Computed values

Crystal  Symmetry  Case  Method  Result
NbMoNi₁₄  P4/mmm, no. 123  -  PBEsol  D(E) averaged from about 0.4 eV below to about 0.4 eV above EF 1.387 states/eV per atom; spin polarization near the Fermi level -20.12 %; maximum site-projected spin moment 0.430 Bohr magnetons
LaNi2Al3  P6/mmm  Y substituting for La, 1 in 9  r²SCAN  D(E) averaged from about 0.4 eV below to about 0.4 eV above EF 0.614 states/eV per atom